Simulation summary

Within DFT (r2SCAN), Ba3MgAu4 (#63) is found to have a D_calc of 8.41 g/cm^3, a signed distance to the hull of all other phases (positive above) of 10 meV atom⁻¹, a cohesive energy E_c of 3.44 eV/atom and an electronic DOS g(E_F) of 0.56 per eV per atom.
Within DFT (r2SCAN), RuAs (#221) is found to have a cell volume per atom of 14 A^3/atom.